r2SCAN gives an O atom (bonded to 1 In and 2 Zn; to 2 In and 2 Zn without the defect; 2.52 Å from the defect) at an O vacancy holding one H (charge -1; as H on metal; the missing O was bonded to 1 In, 1 Ga and 2 Zn; nearest metals Ga at 1.9 Å, In at 2.2 Å, Zn at 2.2 Å, Zn at 2.7 Å and Zn at 3.6 Å) in melt-quenched amorphous InGaZnO4 (quench rate 270 K/ps) (remark: not checked against measurements; a learned potential made the glass; it may ionize in a larger cell; metals trap two of the electrons, and in HSE06 such forms are almost never as stable as charge +1; without the cell's charged background, about 0.2 eV higher per unit of positive charge; with the core hole its sign may differ) an initial-state ΔBE(O 1s) vs. the O mean in the defect-free film of 0.27 eV and a change in the atom's initial-state O 1s binding energy on introducing the defect of 0.04 eV.